r2SCAN+rVV10 predicts that Ti$_2$CO$_2$ MXene has a magnetization M of 0.0 Bohr magnetons per atom.